* Cs2Hg2SnCl4 in #139: DFT-HSE06 theoretical band gap with spin-orbit coupling 0.00 eV
* Pd9AuZn2 in #123: DFT-r2SCAN (remark: metallic, and in good metals electrons carry most of the heat) bulk over shear modulus 4.06, longitudinal sound speed 4.38 km/s, transverse sound speed 1.89 km/s, mean sound speed 2.13 km/s, Debye temperature 258 K, minimum lattice thermal conductivity 0.75 W/(m K)
* MgPd15Bi4 in #123: DFT-r2SCAN states at the Fermi level per eV per atom of its element (Pd 4d) 0.32, states at the Fermi level per eV per atom of its element (Bi 6s) 0.037, states at the Fermi level per eV per atom of its element (Bi 6p) 0.60
* RbLuFeO3 in #63: r2SCAN+U shifted to the HSE06 gap refractive index at 589 nm (along a) 2.02, refractive index at 589 nm (along b) 1.82, refractive index at 589 nm (along c) 2.02
* Cs2TcBrCl5 in I4mm: r2SCAN+rVV10 Neel temperature 12 K, mean field temperature 18 K, Curie Weiss temperature -34 K, magnon bandwidth 4.5 meV, fastest magnon speed 3.4 km/s, slowest magnon speed 1.6 km/s
* C12H12Br2MnN4O2 in #15: r2SCAN+rVV10 largest spin moment within a sphere 4.23 μB
* Sc2FePtC in #123: DFT-r2SCAN log moment slope with log volume 1.29, hydrostatic bulk modulus 138 GPa
* Fe3Ni in #139: DFT-r2SCAN unscreened plasma energy of free electrons 6.78 eV, lowest plasmon 12.04 eV, plasmonic quality −ε1/ε2 at 633 nm 0.30, sunlight absorbed by an opaque piece 34 %, daylight through a 10 nm film 21 %, width of hyperbolic range 0.00 eV